Calculated properties

Crystal  Symmetry  Functional  Remark  Enthalpy of mixing ΔH<sub>mix</sub> with respect to pure Fm-3m palladium and Fm-3m iridium [meV atom⁻¹]
tetragonal IrPd  P4/mmm  LDA (VWN)  doubtful: it includes the strain energy of another functional's geometry  168.5